| Compound | Case | Functional | Remark | Result |
|---|---|---|---|---|
| a-InGaZnO (In:Ga:Zn = 1:3:6) | O atom (bonded to 2 Ga and 1 Zn; 3.76 Å from the defect) at interstitial H (charge -1; as a hydroxyl; nearest metals Zn at 2.4 Å, Ga at 2.4 Å, Zn at 2.5 Å, Zn at 2.6 Å and Ga at 2.6 Å) | r²SCAN | such values missed their lab check; a learned potential made the glass; metals trap two of the electrons, and in HSE06 such forms are almost never as stable as charge +1; includes a lasting rearrangement of the glass | C_Q(¹⁷O) 6.04 MHz; η_Q 0.21 |
| OH⁻-induced splitting of GeH(SiH₃)F-SiH₃ (SiGe model cluster) at its Ge–Si bond under aqueous conditions | 3 added explicit waters, c(etchant) = 1 mol/L, along the associative path | ωB97M-V/SMD//B3LYP-D4 | this method missed its lab check; ωB97M-V's barriers for Ge and SiGe are far above those from measured etch rates | ΔG‡ component at 25 °C from the electronic energy in vacuum 100.2 kJ mol⁻¹; continuum solvation correction ΔΔG_solv to the free-energy barrier at 25 °C 21.0 kJ mol⁻¹; thermal enthalpy correction to ΔG‡ (excluding ZPE) at 25 °C 0.2 kJ mol⁻¹; ΔG‡ − ΔH‡ at 25 °C (entropic term, −TΔS‡) -4.0 kJ mol⁻¹ |
| the reaction CCHCHCHCO* → CHCHCHC* + CO* on Ir(100) | - | harmonic transition-state theory on rev-vdW-DF2 | this method missed its lab check on barriers | log10(k_1/s⁻¹), forward step, T = 200 °C 10.4; log10(k_1/s⁻¹), forward step, T = 300 °C 10.9; log10(k_1/s⁻¹), forward step, T = 400 °C 11.2; base-10 logarithm of the per-site reverse rate constant in s⁻¹ at 300 °C and unit coverages 1.1 |
| aqueous TaO(OH)₂-OTaO(OH)₂ + H₃PO₄ reaction (Ta–O cleavage, Ta₂O₅ cluster model) | 6 additional explicit waters, etchant concentration 1 mol/L, via initial coordination of the entering group to the metal | B3LYP-D4/C-PCM | this method missed its lab check; the metal has fewer neighbors than in many solids, so may react far more easily than its film; the metal may hold too few waters; ωB97M-V's barriers on metals are below measured ones; forms with a further bridge, which can be much lower, were left out | G(top) − G(bottom) at 25 °C for the two points that set the ωB97M-V barrier 72.0 kJ mol⁻¹ |